First-principles data

## Σ7(321)[-111] symmetric tilt GB of CsCl-type RuAl with Mn replacing Ru, GB solute coverage = 3.0 atoms nm⁻²
GGA-PBEsol results
local magnetic moment on the Mn solute: 2.80 μB